crystal & symmetry & theory & minimum optical phonon frequency ω_min at the Γ point (imaginary modes negative) [1/cm] \\
\hline
Cs2TiSe3 & Cmcm, orthorhombic & r2SCAN & 30.91 \\